gaseous [SbBr3]2 by PBE0-D3(BJ) => shortest Sb-Br distance (centre to ligand) 2.494 Å, longest Sb-Br distance (centre to ligand) 2.533 Å, intrinsic atomic orbital charge on the central Sb 0.88 e, Bader charge on the central Sb 1.39 e, distance between the two central atoms 4.228 Å